## rhombohedral YInO3 (yttrium indate) in R32
PBEsol results
me*: 0.32 m₀

## trigonal WMoS3Se in P3m1, biaxially strained by -1% in the (0001) plane
optB88-vdW results
cell volume per atom: 18.7 A^3/atom

## tetragonal Li2HgI4 in P-42m
LDA results
calculated direct gap Eg,dir: 1.465 eV

## wurtzite ZnS in P63mc, +1.5% biaxial strain in the (10-10) plane
GW (G₀W₀@PBE) results
calculated band gap: 3.21 eV
experiment: unstrained ZnS (2H, P63mc): band gap 3.91 eV (2 K, gap at Gamma)

## CuBi2S4, isolated sheet
r²SCAN results
work function Φ: 5.86 eV

## orthorhombic Tl2PbSnIBr5 in Pmmm
PBEsol results
me*: 0.11 m₀

## trigonal InGaAl2N4 in P3m1, +2% [0001] uniaxial strain
PET-MAD-S 1.6 (machine-learned potential) results
E(ε) − E(0): 4.897 meV per atom
uniaxial stress (+ tensile, − compressive): 6.636 GPa

## Ni3ISn2N in R3m, -1% uniaxial strain along [1-100]
PBEsol results
cell volume per atom: 17.0 A^3/atom

## Fe2Co2Ni in I4mm
EAM (force field) results
remark: without LO-TO splitting
highest phonon wavenumber at q = 0 (without LO–TO splitting): 289 1/cm

## cubic Au4InSb in F-43m
rSCAN results
remark: doubtful: it includes the strain energy of another functional's geometry
ΔEf: 0.04 eV/atom

## tetragonal In5N2Sb3 in I-4m2
PET-OMat-S (machine-learned potential) results
cell volume per atom: 26.9 A^3/atom

## rhombohedral ordered Mg0.5Hg0.5S in R3m, -2.4% [11-20] uniaxial strain
HSE06@PBE results
calculated direct gap Eg,dir: 1.724 eV

## hexagonal ordered W0.5Mo0.5S2 in P-6m2, biaxially strained by +1% in the (0001) plane
GFN1-xTB (tight binding) results
remark: doubtful: it relaxed to a cell whose proportions differ from the given one's by over 8%; without LO-TO splitting
highest phonon wavenumber at q = 0 (without LO–TO splitting): 438 1/cm

## trigonal ordered WSe0.5Te1.5 in P3m1
rVV10 results
unit-cell parameter a: 3.534 Å
c lattice constant: 13.99 Å
crystal density: 9.104 g/cm^3
avg. NN distance rNN: 2.708 Å
minimum first-shell distance around Se: 2.605 Å
longest Se–neighbour distance in the first coordination sphere: 2.605 Å

## spinel Y2CdS4, biaxially strained by -1.5% in the (001) plane
LDA results
cell volume per atom: 23.7 A^3/atom

## orthorhombic NbMoS4 in Pmma, pressurized to 2 GPa
PBE+D3(BJ) results
cell volume per atom: 17.3 A^3/atom